Computed values

compound; space group; method; lattice contribution to the thermal conductivity at 300 K, maximized over direction (Boltzmann equation, r2SCAN functional) [W/(m K)]
tetragonal MgCdSn2As4; I-4; DFT (r2SCAN); 8.49